compound & space group & system & method & remark & ΔEf [eV] \\
\hline
LaAg2Sn2 & I4/mmm & neutral Sn-on-Ag antisite, 25-atom cell, from the pure elements & HSE06 & doubtful: it includes the strain energy of another functional's geometry & 1.2 \\
tetragonal Sc2ZrAlC (scandium zirconium aluminum carbide) & P4/mmm & neutral Sc vacancy, 30-atom supercell, elemental reference states & LDA & doubtful: it includes the strain energy of another functional's geometry & 4.1 \\